KCaI2Br (P1) was studied in DFT-LDA (remark: doubtful), where its hole conductivity effective mass (directional harmonic mean) equals 1.501 m_e. Within TM, triclinic NaAgHgGeSSe₃ (P1) (remark: doubtful) is found to have a hole conductivity effective mass (directional harmonic mean) of 1.084 m_e. rhombohedral ordered BaTe₀.₂₅Se₀.₇₅ (R3̄m) was studied in r2SCAN meta-GGA, where its hole conductivity effective mass (directional harmonic mean) equals 0.677 m_e. Within r2SCAN meta-GGA, monoclinic Ba₅Te₃SSe (Cm) is found to have a hole conductivity effective mass (directional harmonic mean) of 0.503 m_e. In experiments on Sb2Te3 (R-3m), the hole mass is 0.34 m_e (lower valence band, pocket principal axis m2). Within r2SCAN+D3(BJ), orthorhombic antimony tritelluride (Sb₂Te₃) (Pnma) is found to have a hole conductivity effective mass (directional harmonic mean) of 0.283 m_e and a highest Γ-point phonon frequency of the simulation cell of 178.4 cm^-1. Ag2GaAlS4 (I-4) was studied in DFT-LDA, where its hole conductivity effective mass (directional harmonic mean) equals 0.480 m_e, its Hill shear modulus equals 22.89 GPa, its E_VRH equals 62.86 GPa, its elastic constant C11 equals 104.5 GPa and its elastic constant C12 equals 74.68 GPa. RbInBr6 (P1) was studied in r2SCAN meta-GGA (remark: doubtful), where its hole conductivity effective mass (directional harmonic mean) equals 3.040 m_e. LiAuCl2 (I-42d) was studied in r2SCAN+D3(BJ), where its hole conductivity effective mass (directional harmonic mean) equals 3.160 m_e. Within r2SCAN meta-GGA, rhombohedral PbGe₃Si₂N₈ (R3̄m) is found to have a hole conductivity effective mass (directional harmonic mean) of 0.721 m_e. Within DFT (PBEsol), tetragonal LiLu₂AuO₂Te₂ (P4̄m2) (remark: doubtful) is found to have a hole conductivity effective mass (directional harmonic mean) of 0.404 m_e. monoclinic YAgO₂ (P2/m) was studied in rMS-RPBEl, where its hole conductivity effective mass (directional harmonic mean) equals 1.497 m_e. Cu2ZnI4 (I-42m) was studied in MS2, where its hole conductivity effective mass (directional harmonic mean) equals 0.729 m_e.